First-principles data

At the LDA level, Cu2Zn3 (Fdd2) shows a density of states within about 0.4 eV of the Fermi level of 0.208 states/eV per atom. According to PBEsol, neutral antisite niobium on the arsenic sublattice (Nb_As) in Nb2TiAs (P1, triclinic) (32-atom host supercell) (remark: doubtful: it relaxed to a cell whose proportions differ from the given one's by over 8%) has a density of states within about 0.4 eV of the Fermi level of 0.858 states/eV per atom. According to LDA (VWN), a tantalum dopant on an indium site (Ta_In) in Bi2Te3-type In2Te3 (x_Ta = 25%) has a density of states within about 0.4 eV of the Fermi level of 0.544 states/eV per atom. According to PBEsol, Zn11MgY (P1, triclinic) (long dopant–dopant distance) has a density of states within about 0.4 eV of the Fermi level of 0.240 states/eV per atom and an interaction energy of the pair (negative for attraction) of -0.027 eV. At the SG4 level, a gold dopant on a copper site (Au_Cu) (next to 2 Al, 8 Cu and 2 Ni) in AlCu6Ni (P4/mmm, tetragonal) (sublattice concentration 1/24) shows a density of states within about 0.4 eV of the Fermi level of 0.384 states/eV per atom. According to r2SCAN, a neutral H interstitial in MgZr9In2 (P4/mmm) (24-atom cell) has a density of states within about 0.4 eV of the Fermi level of 0.855 states/eV per atom. At the HSE06 level, neutral antisite tantalum on the iridium sublattice (Ta_Ir) in IrTa7 (Pm-3, cubic) (32-atom host supercell) shows a density of states within about 0.4 eV of the Fermi level of 0.689 states/eV per atom. At the PBEsol level, a zirconium dopant on a titanium site (Zr_Ti) (site 4 of 4) in NbTi4HfN6 (Pm, monoclinic) (sublattice concentration 1/8) shows a density of states within about 0.4 eV of the Fermi level of 0.386 states/eV per atom. At the r2SCAN level, InLa3O3 (C2/m, monoclinic) (remark: doubtful) shows a density of states within about 0.4 eV of the Fermi level of 0.262 states/eV per atom. At the WC level, an antimony dopant on a phosphorus site (Sb_P) (next to 4 Cu and 3 Zr) in Cu2Zr2P3 (P-1, triclinic) (sublattice concentration 1/12) shows a density of states within about 0.4 eV of the Fermi level of 0.377 states/eV per atom. According to PBEsol, AlPt2Sc3 (Immm, orthorhombic) has a density of states within about 0.4 eV of the Fermi level of 0.625 states/eV per atom. According to r2SCAN, neutral interstitial germanium (Ge_i) in In4Ca3Ge2 (P31m, trigonal) (27-atom host supercell) has a density of states within about 0.4 eV of the Fermi level of 0.337 states/eV per atom. According to HSE12s, the neutral palladium vacancy (V_Pd) in Pd2Se3 (R-3c, rhombohedral) (30-atom host supercell) has a density of states within about 0.4 eV of the Fermi level of 0.404 states/eV per atom. At the r2SCAN level, W substituting for U in YUO4 (I41/amd) (1 in 4) (remark: doubtful) shows a density of states within about 0.4 eV of the Fermi level of 0.396 states/eV per atom and a spin polarisation near the Fermi level of 98.96 %. At the r2SCAN level, Fe substituting for Ni in NiZnGa (P42/mmc) (25% Fe) shows a density of states within about 0.4 eV of the Fermi level of 0.395 states/eV per atom. According to r2SCAN, Ru substituting for Al (next to 6 Al and 6 Co) in Co2Al5 (P63/mmc) (1 in 20) has a density of states within about 0.4 eV of the Fermi level of 0.457 states/eV per atom. According to LDA, TiTe2 (P63mc, hexagonal) (remark: doubtful) has a density of states within about 0.4 eV of the Fermi level of 0.546 states/eV per atom. At the LDA level, a lead dopant on an aluminum site (Pb_Al) (site 2 of 3) in Al5Co (P-3m1, trigonal) (sublattice concentration 1/20) shows a density of states within about 0.4 eV of the Fermi level of 0.586 states/eV per atom, a net spin moment of the cell of 0.000 μB and a largest spin moment on one atom of 0.000 μB. At the HSE06 level, the neutral arsenic vacancy (V_As) (next to 2 Ga and 2 In) in Ga3InNAs3 (Pm, monoclinic) (32-atom host supercell) shows a density of states within about 0.4 eV of the Fermi level of 0.098 states/eV per atom. According to r2SCAN, the neutral silicon vacancy (V_Si) (next to 9 Si, 4 Ti and 1 W) in WTi3Si8 (C222, orthorhombic) (24-atom host supercell) has a density of states within about 0.4 eV of the Fermi level of 0.362 states/eV per atom. According to AM05, Mg3Si2 (P4/mbm, tetragonal) has a density of states within about 0.4 eV of the Fermi level of 0.290 states/eV per atom. At the r2SCAN+rVV10 level, a neutral C vacancy in Cr3GaC2 (P63/mmc) (48-atom cell) shows a density of states within about 0.4 eV of the Fermi level of 0.498 states/eV per atom, a spin polarisation near the Fermi level of 42.19 %, a net spin moment of the cell of 40.56 μB and a largest spin moment on one atom of 2.405 μB. According to PBEsol, the neutral tin vacancy (V_Sn) (next to 3 Au and 3 Cu) in Sn4In2CuAu (P3m1, trigonal) (32-atom host supercell) has a density of states within about 0.4 eV of the Fermi level of 0.484 states/eV per atom. At the optB88-vdW level, a tantalum dopant on a hafnium site (Ta_Hf) (site 3 of 3) in Ti2Hf5C7 (P-1, triclinic) (sublattice concentration 1/10) shows a density of states within about 0.4 eV of the Fermi level of 0.161 states/eV per atom. At the HSE06 level, neutral antisite ruthenium on the tungsten sublattice (Ru_W) (site 1 of 3) in Ru12MoW3 (Pmm2, orthorhombic) (32-atom host supercell) shows a density of states within about 0.4 eV of the Fermi level of 0.732 states/eV per atom. At the r2SCAN level, AuRhMg4 (P2/m, monoclinic) shows a density of states within about 0.4 eV of the Fermi level of 0.386 states/eV per atom and an energy of mixing from Mg2Rh and Mg2Au in the I4/mmm structure of 26.66 meV/atom. According to HSE06, neutral antisite silver on the palladium sublattice (Ag_Pd) (next to 6 Ag and 6 Pd) in Ag4Pd5 (I4/mmm, tetragonal) (27-atom host supercell) has a density of states within about 0.4 eV of the Fermi level of 0.368 states/eV per atom. According to r2SCAN, the neutral oxygen interstitial (O_i) in Au13Pt2 (P-1, triclinic) (30-atom host supercell) has a density of states within about 0.4 eV of the Fermi level of 0.323 states/eV per atom. At the HSE06 level, a chlorine dopant on a boron site (Cl_B) in CrB-type NbB (sublattice concentration 1/14) shows a density of states within about 0.4 eV of the Fermi level of 0.286 states/eV per atom. According to r2SCAN, the neutral hafnium vacancy (V_Hf) (16-fold site) in Hf4SiC2 (P21/m, monoclinic) (28-atom host supercell) has a density of states within about 0.4 eV of the Fermi level of 0.414 states/eV per atom. According to HISS, neutral antisite iron on the cobalt sublattice (Fe_Co) in CoFeLaB2 (I-4m2, tetragonal) (25-atom host supercell) has a density of states within about 0.4 eV of the Fermi level of 0.324 states/eV per atom. According to r2SCAN, the neutral tantalum vacancy (V_Ta) in Sn3TaS2Se6 (P3m1, trigonal) (48-atom host supercell) has a density of states within about 0.4 eV of the Fermi level of 0.197 states/eV per atom.